DFT results

With ωB97X-D3(BJ), we obtain for the transition state for gas-phase abstraction from Ta(CH3)3Cl2 by atomic bromine to give Ta(CH2)(CH3)2Cl2 and HBr (doublet pathway) a magnitude of the imaginary frequency of 40 cm-1, a total Hirshfeld charge on the first reactant's atoms of 0.11 e and a net spin population on the first reactant's atoms of 0.87.